Calculated properties

- Cu2AuSbSe4 (I-42m): r²SCAN (remark: doubtful: the cell and its end members may not have kept one structure) excess enthalpy over a mechanical mixture of I-42m Cu$_3$SbSe$_4$ and I-42m Au$_3$SbSe$_4$ 0.374 meV/atom